Computed values

Formula & System & Method & Remark & Result \\
\hline
breakdown of CNH$_2$ already adsorbed on Al-terminated Al$_3$Ta(110) into NH$_2$* and adsorbed C & - & rev-vdW-DF2 & this method missed its lab check & transition-state energy relative to the adsorbed reactant 0.78 eV \\
Si(100)-(2×1) with one NH$_2$ and one H coadsorbed on each dimer in a non-alternating arrangement along the row & Al atom (bonded to 2 C and Cl, and to N of the surface) of intact adsorbed AlMe2Cl, adsorption density 0.85 nm⁻² & PBEsol ΔSCF on r2SCAN+rVV10 geometries & its lab check passed, but had no case like this; its calibration, in a metal, may not carry over & aluminum 2p3/2 ionisation energy referred to the adsorbate-free surface's vacuum level after calibration against a single measured line 77.22 eV \\